Task: estimate the PBEsol result for NiPt2Fe2 (I4mm, no. 107).
Answer: net magnetic moment μ 1.35 μB/atom